First-principles data

Formula  Symmetry  Functional  Ta 5d PDOS per atom integrated over occupied states  Tantalum 5d band centre (filled states only, Fermi level at zero) [eV]  Cr 3d PDOS per atom integrated over occupied states  Chromium 3d band centre (filled states only, Fermi level at zero) [eV]  Al 3p PDOS per atom integrated over occupied states  Aluminum 3p band centre (filled states only, Fermi level at zero) [eV]
orthorhombic Ta6Cr5Al  Immm  r2SCAN meta-GGA  4.0  -2.14  5.2  -1.39  2.4  -3.10